Calculated properties

Q: What does r²SCAN give for a regular C-C bond with added H and OH near the interface of SiO2 on the polar faces of 4H-SiC (model 4) (interface 1 (SiO$_{2}$ on the silicon face, (0001), of 4H-SiC), 1.1 Å into the 4H-SiC) (remark: one site in one model; a lower structure may be missing; the defect moves or rebonds away from this site; a nearby site is lower; a lower state of another sort isn't counted; not checked against measurements)?
A: The binding energy (positive if bound) relative to a free H atom and a free OH radical (Fermi level at the VBM of 4H-SiC) is 4.39 eV.